{"compound": "α-cristobalite SiO2(101) slab bearing 4.9 single silanols (≡Si-OH) per square nanometer of surface", "system": "band of the bend of OH bonded to Hf and Si (mixed with the Hf-O stretch of OH bonded to Hf; the lower in wavenumber of 2 such; one mode per cell) at the reacting site after the step O-Hf(C5H5)(OH)2* + H2O → O-Hf(OH)3* + CpH (earlier: HfCp(NMe2)3 binds at O-H and loses NMe2 as HNMe2, then H2O replaces the grafted group's NMe2 with OH, releasing HNMe2 (twice)), 1.6 nm² cell", "method": "rev-vdW-DF2", "remark": "not checked against measurements; the product may have lower forms; less sure, as it couples to atoms that were held", "infrared intensity per cell for polarization perpendicular to the surface [km/mol]": 3.2}